Calculated properties

B2GP-PLYP-D3(BJ)//ωB97X-D3(BJ) gives dissociative ionization of gaseous CH2ClCH2Cl into CH2ClCH2 + Cl⁺ + 2 e⁻ by electron impact (parent molecule: 1,2-dichloroethane) (remark: this method's mean absolute error is over its lab check's limit) a thermochemical threshold at 0 K of 16.34 eV. ωB97M-V with measured sublimation enthalpies and rev-vdW-DF2's formation energy of the solid predicts that the reaction Al(C2H5)3(g) + Co(CO)3(NO)(g) → CoAl(s) + 3 C2H4(g) + 3 CO(g) + 3/2 H2(g) + NO(g) (remark: this method missed its lab check) has a ΔH_298K for the reaction of 1.83 eV. r2SCAN on r2SCAN+rVV10 geometries gives an O atom (in CO2; bonded to C; accepting 2 H bonds from O) of reacted CO2 (turned into CHO3 (with OH from the slab, on Al)) on amorphous Al2O3 with 7.2 OH groups/nm² (coverage 0.90 per nm²) (remark: one small patch, and a learned potential made the glass; the surface is metastable, as it has a lower form; other products may be lower) a Bader charge on O in the ground state of -1.25 e, a Bader charge on O in the core-hole state, including the charge of the hole of -0.69 e and a Bader electron gain ΔN of the adsorbate in response to core ionization (overestimates the transferred charge) of 0.29. B3LYP-D4/C-PCM with no outer waters gives aqueous [MoF(OH)2(H2O)3] (octahedral, quartet) a d(Mo–F) of 2.019 angstrom, a Mo–OH distance of 2.040 angstrom, a r_min(Mo–O_water) of 2.225 angstrom and a longest Mo–O(H2O) bond of 2.264 angstrom.